Calculated properties

Al2CuNiPt (space group P3m1, trigonal), neutral vacant Cu site (Va_Cu), 30-atom cell, from the pure elements; DFT-PBEsol; formation energy 1.0 eV